DFT results

Pt5Ag6 [#12], (001) surface plane, d_slab = 13.3 Å / HSE06 / density of states within about 0.2 eV of the Fermi level 0.401 states/eV per atom
ordered Sr0.75Ca0.25Al2 [#156] / LAK / density of states within about 0.4 eV of the Fermi level 0.442 states/eV per atom
In2Al2PSb3 [#8], (010) surface plane, d_slab = 10.9 Å / HSEsol (remark: doubtful: it includes the strain energy of another functional's geometry) / surface energy 0.6 J/m²
Sr3Ag9In2 [#12], substitutional calcium impurity at the strontium site (Ca_Sr) (18-fold site), 1 of 6 replaced / r2SCAN / lattice constant a 14.86 Å / lattice constant b 9.688 Å / lattice constant c 4.776 Å / mean distance from the doped site to its 18 nearest neighbours 3.642 Å / change in volume per atom -0.735 %
ordered Zr1.5Ti1.5Au [#25], neutral gold-site vacancy (V_Au) (site 2 of 2), calculated in a cell of 32 atoms / HSE12s / density of states within about 0.4 eV of the Fermi level 0.729 states/eV per atom
SrCa2Al [#99] / r2SCAN / density of states within about 0.2 eV of the Fermi level 0.748 states/eV per atom / mean Fermi velocity 4.117 10⁵ m/s
LaYGa2 [#123] / PBEsol / density of states within about 0.4 eV of the Fermi level 0.562 states/eV per atom
La3TiAl2O9 [Cmmm], neutral Al vacancy, 30-atom cell / r2SCAN+D3(BJ)-ATM / density of states within about 0.4 eV of the Fermi level 0.074 states/eV per atom / spin polarisation near the Fermi level -28.20 % / net spin moment of the cell 1 μB / largest spin moment on one atom 0.578 μB